## gaseous Mg(NMe2), name: (dimethylamido)magnesium
ωB97M-V//ωB97X-D3(BJ) results
contribution of magnesium 3s atomic orbitals to the molecular orbital that loses an electron on vertical ionization: 75 %
contribution of nitrogen 2p atomic orbitals to the molecular orbital that loses an electron on vertical ionization: 8 %
contribution of nitrogen 2s atomic orbitals to the molecular orbital that loses an electron on vertical ionization: 5 %
fraction of the orbital vacated by vertical ionization not spanned by the occupied free-atom shells: 11 %
root-mean-square radius of the orbital emptied on vertical ionisation: 1.9 angstrom

## gaseous Mg(thd), name: (2,2,6,6-tetramethyl-3,5-heptanedionato)magnesium
ωB97M-V//ωB97X-D3(BJ) results
contribution of magnesium 3s atomic orbitals to the molecular orbital that loses an electron on vertical ionization: 77 %
contribution of oxygen 2s atomic orbitals to the molecular orbital that loses an electron on vertical ionization: 4 %
fraction of the orbital vacated by vertical ionization not spanned by the occupied free-atom shells: 14 %
root-mean-square radius of the orbital emptied on vertical ionisation: 1.9 angstrom

## gaseous Mg(iPr-amd), name: (N,N'-diisopropylacetamidinato)magnesium
ωB97M-V//ωB97X-D3(BJ) results
contribution of magnesium 3s atomic orbitals to the molecular orbital that loses an electron on vertical ionization: 70 %
contribution of nitrogen 2p atomic orbitals to the molecular orbital that loses an electron on vertical ionization: 10 %
fraction of the orbital vacated by vertical ionization not spanned by the occupied free-atom shells: 14 %
root-mean-square radius of the orbital emptied on vertical ionisation: 2.0 angstrom

## gaseous Mg(allyl), name: (allyl)magnesium
ωB97M-V//ωB97X-D3(BJ) results
contribution of magnesium 3s atomic orbitals to the molecular orbital that loses an electron on vertical ionization: 82 %
contribution of carbon 2p atomic orbitals to the molecular orbital that loses an electron on vertical ionization: 9 %
fraction of the orbital vacated by vertical ionization not spanned by the occupied free-atom shells: 7 %
root-mean-square radius of the orbital emptied on vertical ionisation: 1.9 angstrom